Cs1 S2 V1 in C2/c, No. 15, -2% axial strain in the [010] direction | SevenNet-l3i5 (machine-learned potential) (remark: without LO-TO splitting) | ω$_{max}$(Γ) 451 cm^-1
N2 Nb2 Ru1 Ti1 in Imm2, No. 44 | DFT-PBEsol | density of states within about 0.2 eV of the Fermi energy 0.470 states/eV per atom | G$_{Hill}$ 116.9 GPa | Hill-averaged Young's modulus 302.6 GPa | unscreened plasma energy averaged over polarisation directions 2.443 eV | orientationally averaged ρλ figure of merit 22.75 10⁻¹⁶ Ω m² | Poisson's ratio (Voigt–Reuss–Hill average) 0.294
F6 Fe1 Ta1 in Fm-3m, No. 225 | TM | net magnetic moment μ 0.38 μ_B/atom
Hf3Pd in P4/mmm | r2SCAN+SOC | computed bandgap energy 0.00 eV
half-Heusler ScRhTe, +2.25% equibiaxial strain in (001) | rev-vdW-DF2 (remark: without LO-TO splitting) | ω$_{max}$(Γ) 221 cm^-1
Co4 Ni1 in Immm, No. 71 | EAM (force field) | min. optical phonon freq. at Γ (imag. as negative) 101.1 cm^-1
wurtzite magnesium selenide in P6$_{3}$mc, No. 186, +3.6% equibiaxial strain in (11-20) | DFT (r2SCAN) | min. optical phonon freq. at Γ (imag. as negative) 59.91 cm^-1 | average lattice thermal conductivity at 300 K 23.00 W/mK | lattice thermal conductivity perpendicular to the c axis at 300 K 22.85 W/mK | κ$_{ph}$ ∥ c at 300 K 23.31 W/mK | directionally averaged lattice thermal conductivity at 300 K without isotope scattering 25.07 W/mK
GaAlN2 in Cm | DFT-PBEsol (remark: without LO-TO splitting) | ω$_{max}$(Γ) 703 cm^-1
B2 O4 Pd1 in C2/c, No. 15 | hybrid DFT (HSE06) (remark: doubtful: it includes the strain energy of another functional's geometry) | formation energy -1.82 eV per atom
Na2InSbIBr5 in P1 | DFT-PBEsol | static k value 19.9
Sc2 Ti1 Zn1 in P4/mmm, No. 123 | DFT (r2SCAN) (remark: without LO-TO splitting) | ω$_{max}$(Γ) 224 cm^-1
Ga2 In1 P3 in I-4m2, No. 119, -2.4% equibiaxial strain in (001) | PET-OMat-S (machine-learned potential) | min. optical phonon freq. at Γ (imag. as negative) 70.12 cm^-1 | average lattice thermal conductivity at 300 K 44.26 W/mK | lattice thermal conductivity perpendicular to the c axis at 300 K 49.54 W/mK | directionally averaged lattice thermal conductivity at 300 K without isotope scattering 46.11 W/mK